Formula  Symmetry  System  Functional  Remark  Result  expt.
Co3PtAl4  Im-3m  -  r2SCAN+SOC  -  electronic DOS in a window of about ±0.4 eV centered on the Fermi energy 0.351 states/eV per atom; highest spin moment of any atom 0.800 μB; maximum absolute local orbital moment 0.018 μB; formation energy referenced to the Pm-3m phases of CoAl and PtAl -0.599 meV atom⁻¹  -
Co7PdNi2  P3m1  -  DFT (r2SCAN)  -  ΔEf 0.0 eV per atom  -
PbCdSn2Te4  C2/m  (010) surface, 11.1 Å film  DFT (r2SCAN)  -  E_surf 0.3 J/m^2  -
ScGeTaO6  No. 102  (100) facet, slab thickness = 4.6 Å  r2SCAN+D3(BJ)  -  electron affinity χ 3.9 eV  -
Na2SrThTe4  No. 10  antimony incorporated on the tellurium sublattice (next to 3 Na, 1 Sr and 2 Th), 1-in-16 replacement  LC-ωPBE  doubtful  calculated largest spacing between adjacent energy levels near the Fermi level 5.384 eV  -
Y2Pt6P  No. 166  (10-11) facet, slab thickness = 14.0 Å  N12  doubtful: it includes the strain energy of another functional's geometry  E_surf 1.4 J/m^2  -
permingeatite (Cu3SbSe4)  -  vanadium incorporated on the antimony sublattice, 1-in-4 replacement  hybrid DFT (HSE06)  -  substitutional energy -1.2 eV  -
ZrTiAs2Te2  No. 44  neutral vacant titanium site, 30-atom supercell  DFT (r2SCAN)  -  average outward movement of the atoms coordinating the defect site 0.008 Å; largest displacement of a host atom 0.110 Å  -
MgHf5N6  C2/m  (010) surface, 4.7 Å film  BEEF-vdW  doubtful: it includes the strain energy of another functional's geometry  E_surf 3.3 J/m^2  -
Ti4FeZn  P4/mmm  -  MACE-MPA-0 (machine-learned potential)  -  modulus of rigidity (Hill average) 61.45 GPa; isotropic Young's modulus in the Voigt–Reuss–Hill (VRH) scheme 160.1 GPa; elastic constant C11 230.8 GPa; elastic constant C12 75.19 GPa; elastic constant C13 109.9 GPa; elastic constant C33 171.5 GPa  -
CaCo3B2  No. 191  -  DFT (r2SCAN)  -  electronic DOS in a window of about ±0.4 eV centered on the Fermi energy 0.374 states/eV per atom  -
BaCu2GaS4  No. 121  (100) facet, slab thickness = 15.8 Å  DFT (r2SCAN)  doubtful: the cell's symmetry or starting geometry may have kept it from a lower structure  electronic DOS in a window of about ±0.2 eV centered on the Fermi energy 0.607 states/eV per atom  -
BaPd3Ga4  No. 123  neutral vacant barium site, 32-atom cell, chemical potentials of the pure elements  hybrid DFT (HSE06)  doubtful: it includes the strain energy of another functional's geometry  defect formation energy 3.6 eV  -
ScZrRu2  No. 225  -  PBEsol+DMFT  -  largest lasting magnetic moment of any d shell in the paramagnetic regime 0.069 μB; highest instantaneous on-site magnetic moment of the d electrons 1.444 μB  -
HfGeO4  No. 88  (101) facet, slab thickness = 13.2 Å  DFT (r2SCAN)  -  electron affinity χ 2.3 eV  -
WZ GaAs  -  -  PET-MAD-S 1.6 (machine-learned potential)  -  K0 63 GPa  GaAs (cubic, F-43m): bulk modulus = 75 GPa
Ta6W5Mo  No. 71  (010) facet, slab thickness = 13.6 Å  hybrid DFT (HSE06)  -  electronic DOS in a window of about ±0.2 eV centered on the Fermi energy 0.633 states/eV per atom  -
CdZn3Te4  No. 160  (11-20) facet, slab thickness = 6.5 Å  hybrid DFT (HSE06)  -  valence band maximum below the vacuum level 5.8 eV  -
Pb3SeTe2  No. 71  (001) facet, slab thickness = 20.1 Å  LAK  -  valence band maximum below the vacuum level 4.8 eV  -
RuPd7Pt  Imm2  -  PET-OMat-S (machine-learned potential)  -  polycrystalline transverse sound velocity 2.116 km/s; θD from the mean sound velocity 286.1 K  -
Hf3Ti2S4Se6  -  neutral vacant sulfur site (site 2 of 4) in a sheet, 30-atom supercell  DFT (PBEsol)  -  vacuum work function 5.1 eV  -
V3CrMn  No. 63  (001) facet, slab thickness = 6.1 Å  r2SCAN-L  doubtful: it includes the strain energy of another functional's geometry  E_surf 3.1 J/m^2  -
Mg2HfIn  No. 123  tungsten incorporated on the hafnium sublattice, 1-in-8 replacement  r2SCAN+SOC  -  electronic DOS in a window of about ±0.4 eV centered on the Fermi energy 0.396 states/eV per atom  -
MgZn5SeTe5  No. 1  bismuth incorporated on the zinc sublattice (site 1 of 5), 1-in-10 replacement  LAK  doubtful: it includes the strain energy of another functional's geometry  substitutional energy 2.6 eV  -
In3Al2P2As3  No. 44  (100) facet, slab thickness = 8.2 Å  HISS  -  calculated Eg^dir 2.308 eV  -
Co3Pt4Ni2  No. 12  -  HISS  -  electronic DOS in a window of about ±0.2 eV centered on the Fermi energy 0.249 states/eV per atom; spin polarization near EF -19.48 %; highest spin moment of any atom 2.484 μB  -
Ag4Cu  -  film, in (001) orientation,, film thickness ~9 Å, {111}-oriented with respect to the parent cubic axes, Au in place of the outermost Ag  optPBE-vdW  -  electronic DOS in a window of about ±0.2 eV centered on the Fermi energy 0.295 states/eV per atom  -
Cu2ZnSnO4  No. 25  aluminum incorporated on the zinc sublattice, 1-in-4 replacement  HSE06+D3(BJ)  doubtful: it includes the strain energy of another functional's geometry  substitutional energy -2.3 eV  -
NaO2Br  No. 14  neutral oxygen interstitial, 32-atom cell, chemical potentials of the pure elements  hybrid DFT (HSE06)  doubtful: it includes the strain energy of another functional's geometry  defect formation energy -0.1 eV  -
Pd2In3  No. 164  niobium incorporated on the palladium sublattice, 1-in-12 replacement  mBEEF  doubtful: it includes the strain energy of another functional's geometry  substitutional energy 2.6 eV  -
Zr2TiC2  C2/m  -  DFT (r2SCAN)  -  closest atom–atom distance 2.098 Å  -
B2PSb  No. 160  (11-20) facet, slab thickness = 10.4 Å  DFT (r2SCAN)  -  electron affinity χ 4.6 eV  -